Simulation summary

crystal  space group  method  remark  energy of mixing from Cs2PbSnBr6 and Cs2PbSnI6 in the P4/mmm structure [meV/atom]
Cs2PbSnI5Br  Pmmm  SevenNet-l3i5 (machine-learned potential)  doubtful: the cell and its end members may not have kept one structure  12.06